At the PBE+D3(BJ) level, Al4TeSe2S [No. 156] shows a lowest optical-branch frequency at the BZ center (negative for an imaginary mode) of 22.83 cm⁻¹.